Computed values

r2SCAN gives FeAl$_{3}$Si$_{2}$ in No. 60 (at 300 K) a percentage ratio of third-order to harmonic forces under classical thermal sampling of 16, a percentage of the inverse lifetime of heat-carrying phonons due to four-phonon collisions of 4 and a 100 × κ$_{C}$/(κ$_{P}$ + κ$_{C}$) of 9.